Q: What does r2SCAN on r2SCAN+rVV10 geometries give for a Pbcn HfO2 (101) slab in vacuum (3 cation layers) (indexed on a 4.9 × 5.7 × 5.2 Å cell, bare) (remark: not checked against measurements; the film left that phase as it relaxed, and what it became depends on the search)?
A: The surface excess energy per unit area relative to the parent crystal, averaged over both sides is 1.388 J m-2, the E − E(bulk monoclinic P21/c) is 1271.0 meV per cation and the vacuum-level difference ΔE_vac between the two sides (absolute value) is 0.00 eV.